Computed values

compound; space group; case; theory; remark; result; measured
ZrPd4Zn5; P4/mmm; -; PBEsol; doubtful: the cell is unstable against strain in DFT; "C11 144.2 GPa; C12 170.9 GPa; C13 137.9 GPa; C33 184.6 GPa; C44 86.03 GPa"; -
CaCu9Cd2; -; (100)-oriented film, thickness ≈ 8 Å; N12-SX; doubtful; DOS within ~0.2 eV of EF 0.235 states/eV per atom; -
Mg5In2Sn2; C2/m; (0 0 1) surface plane, 6.2 Å slab; r²SCAN; -; work function 3.91 eV; -
Na2PSe3; Cmce; N dopant on a P site (NP), 1/4 substitution; PBEsol; -; "calculated largest eigenvalue gap in the neighborhood of the Fermi level 0.877 eV; calculated energy gap between occupied and unoccupied states 0.877 eV"; -
W2SnS5Te; Cm; -; HISS; -; calculated energy gap 0.93 eV; -
LuIrAl; P-62m; (10-10) surface plane, 17.9 Å slab; r2SCAN+SOC; -; work function 3.32 eV; -
Na2Ti3O7-type lithium trititanate; -; In dopant on a Ti site (InTi) (site 3 of 3), 1/12 substitution; HSE06; -; "calculated largest eigenvalue gap in the neighborhood of the Fermi level 2.550 eV; calculated energy gap between occupied and unoccupied states 2.101 eV; net spin magnetisation per cell 1 Bohr magnetons; largest on-site spin moment 0.769 Bohr magnetons"; -
InGaSeTe; P63mc; sheet, 2 layers; r2SCAN+rVV10; -; cleavage energy Ecl 0.26 J m-2; -
ZrNi4P2; P42/mnm; (001) surface, 8.9 Å film; HSE06; -; DOS within ~0.2 eV of EF 0.477 states/eV per atom; -
Tl2GeF6; P-3m1; (11-20) surface, 8.7 Å film; LDA; doubtful: it includes the strain energy of another functional's geometry; surface energy 0.38 J m-2; -
Y2Ru3Cu; R-3m; neutral Cu-on-Ru antisite (CuRu), 24-atom cell, μi = μi(pure element); r²SCAN; -; formation energy E_f -0.01 eV; -
MgIrGe; P-62m; Ga dopant on a Ge site (GaGe) (next to 3 Ir and 6 Mg), 1/9 substitution; MS-PBEl; doubtful: it includes the strain energy of another functional's geometry; substitution energy E_sub 0.14 eV; -
L21 VNi2Al; -; -; LDA; -; calculated energy gap 0.00 eV; band gap = 0 eV (Heusler, a metal, no gap)
Mg6Se4TeS; Cm; -; SCAN; -; hole conductivity effective mass (directional harmonic mean) 0.594 m0; -
cubic titanium disulfide; Fd-3m; -; PBEsol; -; unit-cell edge length a 9.616 Å; -
BaCa; P4/nmm; -; r²SCAN; -; formation enthalpy 0.03 eV atom⁻¹; -
B5PAs2Sb2; Imm2; (0 1 0) surface plane, 3.5 Å slab; r²SCAN; -; "⟨dNN⟩ 1.998 Å; z_max − z_min of the slab's atomic positions 3.832 Å; shortest interatomic distance d_min 1.837 Å"; -
Sc3Zr2Co2; C2/m; (0 0 1) surface plane, 14.9 Å slab; BEEF-vdW; -; work function 2.91 eV; -
KCdCO3F; P-6c2; Ba dopant on a K site (BaK), 1/6 substitution; SCAN+rVV10; doubtful: it includes the strain energy of another functional's geometry; substitution energy E_sub -1.09 eV; -
Sr2Pd2Ga; Fdd2; -; r²SCAN; doubtful: it includes the strain energy of another functional's geometry; formation enthalpy -0.71 eV atom⁻¹; -
Sc2Ir3Sn2; R3m; neutral Sn-on-Ir antisite (SnIr) (site 2 of 3), 28-atom cell, μi = μi(pure element); LDA; doubtful: it includes the strain energy of another functional's geometry; formation energy E_f 2.10 eV; -
ScZrSnC; P-6m2; -; r²SCAN; -; DOS within ~0.4 eV of EF 0.345 states/eV per atom; -
hafnium titanate; Pnc2; neutral Hf-on-Ti antisite (HfTi), 24-atom host supercell; MS1; -; "calculated largest eigenvalue gap in the neighborhood of the Fermi level 3.934 eV; calculated energy gap between occupied and unoccupied states 3.934 eV"; HfTiO4 (orthorhombic, Pbcn): optical gap = 3.42 eV (film, annealed, indirect allowed transition, XPS Hf:Ti 0.38:0.62, optical absorption)
Yb2Pd3Ir; R-3m; -; PBEsol; doubtful: two programs disagree under PBEsol; formation enthalpy -0.63 eV atom⁻¹; -